Simulation summary

## Lu2O2(O2) in C2/m, (11-1) surface plane
r2SCAN meta-GGA results
surface energy: 1.07 J/m2

## barium calcium yttrium oxide BaCa2Y6O12 in P-6, (11-20) surface plane
r2SCAN meta-GGA results
surface energy: 1.13 J/m2

## α-PbBiVO5 (100) surface
r2SCAN meta-GGA results
surface energy: 0.32 J/m2

## Sc3AsTe2 (131) surface in C2/m
r2SCAN meta-GGA results
surface energy: 0.50 J/m2